DFT results

crystal & space group & system & method & strain energy [meV/atom] & longitudinal stress in uniaxial tension (+) or compression (−) [GPa] \\
\hline
Ca4ZnO5 & I4/mmm & +3% uniaxial strain along [001] & DFT (PBE) & 5.492 & 4.308 \\
ordered In0.4Ga0.6Sb & No. 44 & -2.4% uniaxial deformation along [100] & PET-MAD-S 1.6 (machine-learned potential) & 3.638 & -1.577 \\